Cu2C5NH4SCl (Pc, monoclinic) by r2SCAN (remark: signs depend on the cell's orientation) -> piezo coefficient d11 9.9 pC/N, piezo coefficient d12 -3.1 pC/N, piezo coefficient d13 -0.3 pC/N, piezo coefficient d15 4.9 pC/N, piezo coefficient d24 0.4 pC/N, piezo coefficient d26 -0.5 pC/N
AgGaAl4S8 (P-42m) by r2SCAN (remark: without LO-TO splitting) -> top zone-centre optical mode 516 cm-1